crystal	space group	case	theory	result
Ag1 O3 Ta1	#127	(100)-oriented surface, 8.3 Å film	DFT (LDA)	valence band maximum below the vacuum level 6.48 eV
IrNiSi	P4/nmm	-	DFT-r2SCAN	unit-cell parameter a 3.511 Å; c lattice constant 5.980 Å; calculated density 12.57 g/cm³; mean distance to the closest neighbouring atom 2.330 Å; smallest interatomic separation 2.321 Å
pyrite-type RuS2	-	(110)-oriented surface, 7.9 Å film	MS2	valence band maximum below the vacuum level 4.87 eV
Cr4 S8 Sn1	#216	-	DFT-PBEsol	computed energy gap 0.00 eV